Crystal, Space group, Method, Remark, Result
NaPrTe2, Fd-3m, HSE06 hybrid DFT, 4f levels left out, computed band gap Eg 1.63 eV
Rb₂Ce₂TiS₆, "C2/m, monoclinic", r2SCAN+rVV10, -, saturation magnetisation μ_0M_s 0.074 T; degree of spin polarisation at the Fermi energy 100 %
Er₂Ru₃Ge₅, "Ibam, orthorhombic", r2SCAN meta-GGA, -, interband ε2 at 3 eV 16; interband ε2 at 5 eV 12
Ca₆Pd₅Au, "Immm, orthorhombic", r2SCAN meta-GGA, -, Pd 4d orbital occupancy per atom 9.7; mean energy of the filled palladium 4d states measured from the Fermi level -2.67 eV; Au 5d orbital occupancy per atom 9.8; mean energy of the filled gold 5d states measured from the Fermi level -4.82 eV
Sc2WMn3, C2/m, r2SCAN meta-GGA, -, Sc 3d projected DOS at the Fermi level (states/eV per Sc atom) 0.87; W 5d projected DOS at the Fermi level (states/eV per W atom) 0.67; Mn 3d projected DOS at the Fermi level (states/eV per Mn atom) 0.71
Y₅SiBi₂, "Pnma, orthorhombic", r2SCAN+rVV10, -, E_f -0.89 eV per atom
CaMgPt₂Al₂, "P-3m1, trigonal", r2SCAN meta-GGA, -, E_f -0.94 eV per atom
MgZrRh, P4/nmm, r2SCAN meta-GGA, "metallic, and in good metals electrons carry most of the heat", electronic contribution to the thermal conductivity at 300 K (Wiedemann–Franz law) 30 W/m-K; B/G ratio 1.66; speed of sound (longitudinal) 4.96 km/s; shear sound velocity 2.87 km/s; Debye-averaged speed of sound 3.18 km/s; ΘD 360 K; minimum lattice thermal conductivity 0.86 W/m-K